Simulation summary

DFT-PBE run on monoclinic Mo2CoS4 (No. 12) finished: electronic density of states near the Fermi level (within about 0.2 eV) = 0.516 states/eV per atom
optB88-vdW run on orthorhombic PdAuSn8 (No. 21), (0 1 0) facet, 17.3 Å slab (remark: doubtful) finished: electronic density of states near the Fermi level (within about 0.2 eV) = 0.457 states/eV per atom
DFT-PBE run on monoclinic GaAl5 (No. 12) finished: electronic density of states near the Fermi level (within about 0.2 eV) = 0.404 states/eV per atom
DFT-PBE run on orthorhombic Ba2InBi (No. 38), (0 1 0) facet, 5.3 Å slab finished: electronic density of states near the Fermi level (within about 0.2 eV) = 1.575 states/eV per atom
DFT-PBEsol run on trigonal EuCd2As2 (No. 164), (0001) facet, 7.1 Å slab (remark: doubtful) finished: electronic density of states near the Fermi level (within about 0.2 eV) = 0.350 states/eV per atom, DOS spin polarization near EF = 91.06 %
DFT-PBEsol run on ZrVC2 (R-3m), (10-10) surface, 4.5 Å film finished: electronic density of states near the Fermi level (within about 0.2 eV) = 0.805 states/eV per atom
DFT-PBEsol run on B2 AlRu (Pm-3m), (110) surface, 6.4 Å film finished: electronic density of states near the Fermi level (within about 0.2 eV) = 0.950 states/eV per atom
DFT (LDA) run on cubic PbGe (No. 216), (1 1 0) facet, 9.1 Å slab (remark: doubtful) finished: electronic density of states near the Fermi level (within about 0.2 eV) = 0.164 states/eV per atom
AM05 run on tetragonal LaNi2Ge2 (No. 139) finished: electronic density of states near the Fermi level (within about 0.2 eV) = 0.799 states/eV per atom
DFT-PBEsol run on orthorhombic CoNiGeSi (No. 26), (0 1 0) facet, 5.9 Å slab finished: electronic density of states near the Fermi level (within about 0.2 eV) = 0.534 states/eV per atom
rVV10 run on rhombohedral tantalum disulfide (No. 166) finished: electronic density of states near the Fermi level (within about 0.2 eV) = 0.479 states/eV per atom
DFT-PBE run on La3Mg, thin film exposing the (111) face, ≈12 Å thick, La → Ag substitution at the outermost La sites (remark: doubtful) finished: electronic density of states near the Fermi level (within about 0.2 eV) = 0.653 states/eV per atom